Calculated properties

scandium lutetium tantalum oxide (ScLu2TaO7) (Cmcm, no. 63)
functional: GGA-PBEsol
formation energy: -3.37 eV/atom

TiInSn intermetallic (Cmcm, no. 63)
functional: r²SCAN
formation energy: -0.18 eV/atom

TaSi2C3 (P3m1, no. 156)
functional: r2SCAN+rVV10
formation energy: 0.50 eV/atom

Pd8SbP2 (C2/m, no. 12)
functional: BEEF-vdW
remark: doubtful: it includes the strain energy of another functional's geometry
formation energy: -0.43 eV/atom

Li2ZnGeO4 (lithium zinc germanate) (I-42m, no. 121)
functional: r²SCAN
formation energy: -2.07 eV/atom

C9Cl5N (P-1, no. 2)
functional: r2SCAN+D3(BJ)
formation energy: 0.20 eV/atom

C12H12N2Te2 (P-1)
functional: LDA
remark: doubtful: it includes the strain energy of another functional's geometry
formation energy: -0.04 eV/atom

CH6F6N3Bi (R-3m, no. 166)
functional: rVV10
formation energy: -1.11 eV/atom

strontium palladium silicide (SrPd2Si2) (P4/nmm, no. 129)
functional: PET-MAD-S 1.6 (machine-learned potential)
formation energy: -0.75 eV/atom

Ag7In intermetallic (Fmmm, no. 69)
functional: MACE-MPA-0 (machine-learned potential)
formation energy: -0.03 eV/atom

Al4PAsBiSb (Pm, no. 6)
functional: HSE
remark: doubtful: it includes the strain energy of another functional's geometry
formation energy: -0.34 eV/atom

Cu2HgPbS2Se2 (Fmm2, no. 42)
functional: SevenNet-0 (machine-learned potential)
formation energy: -0.21 eV/atom

cesium rubidium potassium arsenide (Cs4RbKAs2) (P-62m, no. 189)
functional: GGA-PBEsol
formation energy: -0.31 eV/atom

Cd2Zn4SSe5 (Cm, no. 8)
functional: PET-MAD-S 1.6 (machine-learned potential)
formation energy: -0.84 eV/atom

In5BN5P (Cm, no. 8)
functional: PET-MAD-S 1.6 (machine-learned potential)
formation energy: 0.05 eV/atom

Pt2Cu3 (R-3m)
functional: r2SCAN+rVV10
remark: doubtful: it includes the strain energy of another functional's geometry
formation energy: -0.05 eV/atom

Sr2Au4AgSn3 intermetallic (P-4m2, no. 115)
functional: r²SCAN
formation energy: -0.56 eV/atom

Lu2Cu2SrPbSe6 (Amm2, no. 38)
functional: GGA-PBEsol
formation energy: -1.25 eV/atom

Tl4CdHgSi2Te8 (P-42m, no. 111)
functional: r²SCAN
formation energy: -0.31 eV/atom

MgSiSbAs (I2_12_12_1, no. 24)
functional: r²SCAN
formation energy: -0.24 eV/atom

magnesium tin zinc oxide (MgSn2ZnO4) (Pmm2, no. 25)
functional: LDA
remark: doubtful: it includes the strain energy of another functional's geometry
formation energy: -1.68 eV/atom

indium manganese gallium chloride (InMnGaCl6) (P312, no. 149), spins ferromagnetic
functional: vdW-DF-C09
remark: doubtful: it includes the strain energy of another functional's geometry
formation energy: -1.34 eV/atom

Ga6AlP6Sb (R3m)
functional: r²SCAN
formation energy: -0.47 eV/atom

In4GeP2Te (I-42m, no. 121)
functional: PET-OMAD-S+D3(BJ) (machine-learned potential)
formation energy: -0.07 eV/atom

Fe3GeN (Cmcm, no. 63)
functional: PET-OMat-S (machine-learned potential)
formation energy: -0.11 eV/atom

VFeCoGa intermetallic (P4_222, no. 93)
functional: MACE-MPA-0 (machine-learned potential)
formation energy: -0.30 eV/atom

Rh3Co13 intermetallic (Cmm2, no. 35)
functional: BEEF-vdW
remark: doubtful: it includes the strain energy of another functional's geometry
formation energy: 0.05 eV/atom

tin zirconium molybdenum selenide (SnZrMoSe6) (P3m1, no. 156)
functional: rVV10
formation energy: -0.59 eV/atom

ordered Ta0.5Nb0.5Ir3 (P-6m2, no. 187)
functional: OFR2
remark: doubtful: it includes the strain energy of another functional's geometry
formation energy: -0.67 eV/atom

lead bismuth iodide (Pb2BiI) (R-3m, no. 166)
functional: GGA-PBEsol
formation energy: -0.26 eV/atom

FePd7 intermetallic (I4/mmm, no. 139)
functional: HSE
formation energy: -0.24 eV/atom

Nb2PtNi (P21/m)
functional: GGA-PBEsol
formation energy: -0.42 eV/atom